DFT results

Within r2SCAN+rVV10, Ag3TaBr2Cl6 (C2/m, no. 12) is found to have a mean atoms-in-molecules (AIM) charge on Ag of 0.58 e, a mean atoms-in-molecules (AIM) charge on Ta of 2.56 e, a mean atoms-in-molecules (AIM) charge on Br of -0.45 e and a mean atoms-in-molecules (AIM) charge on Cl of -0.57 e.
NiRh4Ir (C2/c, no. 15) was studied in r2SCAN, where its site-projected magnetic moment of Ni equals 0.93 μB and its site-projected magnetic moment of Ir equals 0.19 μB.
ordered Zn2Ga0.5Al0.5 (F-43m, no. 216) was studied in r2SCAN, where its mean Zn Bader volume equals 14.8 Å3, its mean Ga Bader volume equals 18.4 Å3 and its mean Al Bader volume equals 16.2 Å3.
Within r2SCAN, Sc5Ru4Pb (P4/mmm, no. 123) is found to have a formation energy of -0.58 eV/atom.